Simulation summary

Crystal  Symmetry  Theory  Result
NpCu₂Ge₂  I4/mmm  r2SCAN  partial DOS of Np 6d states at EF per eV and Np atom 0.32; partial DOS of Np 5f states at EF per eV and Np atom 0.31; partial DOS of Cu 3d states at EF per eV and Cu atom 0.070; partial DOS of Ge 4s states at EF per eV and Ge atom 0.016; partial DOS of Ge 4p states at EF per eV and Ge atom 0.20
Y₃FeGe₃  C2/m  r2SCAN  partial DOS of Y 4d states at EF per eV and Y atom 0.53; partial DOS of Fe 3d states at EF per eV and Fe atom 0.69; partial DOS of Ge 4s states at EF per eV and Ge atom 0.010; partial DOS of Ge 4p states at EF per eV and Ge atom 0.15
Ba₃Ag₄Sn₄  Immm  r2SCAN  partial DOS of Ba 5d states at EF per eV and Ba atom 0.49; partial DOS of Ag 4d states at EF per eV and Ag atom 0.076; partial DOS of Sn 5s states at EF per eV and Sn atom 0.026; partial DOS of Sn 5p states at EF per eV and Sn atom 0.73
Sc₆CuAs₂  P-62m  r2SCAN  partial DOS of Sc 3d states at EF per eV and Sc atom 0.69; partial DOS of Cu 3d states at EF per eV and Cu atom 0.097; partial DOS of As 4s states at EF per eV and As atom 0.007; partial DOS of As 4p states at EF per eV and As atom 0.052
La₈As₃PS₄  R-3m  r2SCAN+rVV10  partial DOS of La 5d states at EF per eV and La atom 0.56; partial DOS of La 4f states at EF per eV and La atom 0.10; partial DOS of As 4s states at EF per eV and As atom 0.001; partial DOS of As 4p states at EF per eV and As atom 0.080; partial DOS of P 3p states at EF per eV and P atom 0.068; partial DOS of S 3p states at EF per eV and S atom 0.052
Hf₂Ir₂Sn  P4/mbm  r2SCAN  partial DOS of Hf 5d states at EF per eV and Hf atom 0.16; partial DOS of Ir 5d states at EF per eV and Ir atom 0.092; partial DOS of Sn 5s states at EF per eV and Sn atom 0.035; partial DOS of Sn 5p states at EF per eV and Sn atom 0.11
ordered TiGa₀.₂Al₀.₈  P4/mmm  r2SCAN  partial DOS of Ti 3d states at EF per eV and Ti atom 1.22; partial DOS of Ga 4s states at EF per eV and Ga atom 0.009; partial DOS of Ga 4p states at EF per eV and Ga atom 0.16; partial DOS of Al 3p states at EF per eV and Al atom 0.18
HoPdAs  Pnma  r2SCAN  partial DOS of Ho 5d states at EF per eV and Ho atom 0.030; partial DOS of Pd 4d states at EF per eV and Pd atom 0.006; partial DOS of As 4s states at EF per eV and As atom 0.00; partial DOS of As 4p states at EF per eV and As atom 0.005
gadolinium dodecaboride  Fm-3m  r2SCAN  partial DOS of Gd 5d states at EF per eV and Gd atom 0.21; partial DOS of Gd 4f states at EF per eV and Gd atom 0.045; partial DOS of B 2p states at EF per eV and B atom 0.060
IrZn  C2/m  r2SCAN  partial DOS of Ir 5d states at EF per eV and Ir atom 0.34; partial DOS of Zn 3d states at EF per eV and Zn atom 0.010
Sc₂Ag₂In  P4/mbm  r2SCAN  partial DOS of Sc 3d states at EF per eV and Sc atom 1.02; partial DOS of Ag 4d states at EF per eV and Ag atom 0.049; partial DOS of In 5s states at EF per eV and In atom 0.027; partial DOS of In 5p states at EF per eV and In atom 0.36
Rh₅Zn₂Al  I4/mmm  r2SCAN  partial DOS of Rh 4d states at EF per eV and Rh atom 0.84; partial DOS of Zn 3d states at EF per eV and Zn atom 0.019; partial DOS of Al 3p states at EF per eV and Al atom 0.096